Computed values

Formula	Space group	System	Functional	Specific surface energy [J/m2]
Mg3V2O8	Cmce	(110) surface, ending in O over half a plane of O and MgVO	r2SCAN	1.0
tetragonal perovskite TiSnO$_3$	-	(210) slab, a half layer of SnO termination above TiO$_2$	r2SCAN	0.7